Task: estimate the DFT-PBEsol result for a 2D slab of MoTaSe$_4$ (+1.2% biaxial strain in its plane).
Answer: mean density of states in a window of roughly ±0.2 eV centred on E$_F$ 0.559 states/eV per atom, E$_{strained}$ − E$_{unstrained}$ 3.065 meV/atom and avg. in-plane σ$_{2D}$ (tension > 0) 1.447 N/m

Q: What does SevenNet-0 (machine-learned potential) give for MnNaH$_3$ [Pm$\bar{3}$m, cubic] (remark: not the ground state)?
A: The bulk modulus B is 56 GPa.

Task: estimate the DFT-PBE result for L21 MnCo$_2$Ti (+2.4% shear strain between [110] and [001]).
Answer: mean density of states in a window of roughly ±0.2 eV centred on E$_F$ 0.487 states/eV per atom, Fermi-surface average of v$_F$ 2.960 10⁵ m/s, spin polarisation near the Fermi level 59.90 %, largest on-site spin moment 3.115 μ_B, E$_{strained}$ − E$_{unstrained}$ 2.361 meV/atom and tangential stress 2.495 GPa

Q: What does DFT-PBE give for Zn3AlGaO6 [R3m]?
A: The ΔE$_f$ is -1.86 eV per atom.